Task: estimate the r²SCAN result for O vacancy with 2 added H atoms near the amorphous SiO₂/amorphous InGaZnO₄ interface (5.6 Å into the a-SiO₂ from interface 1) (remark: one site in one model; the passivant doesn't stay bonded at the defect; binding against interstitial H probably comes from the glass's unlike sites, not an attraction; includes a wider rearrangement of the stack; an unsure charge correction; not checked against measurements).
Answer: binding energy (positive if bound) relative to 2 separate atoms of interstitial H 4.1 Å into the amorphous SiO₂, Fermi level at mid-gap of amorphous InGaZnO₄ 1.44 eV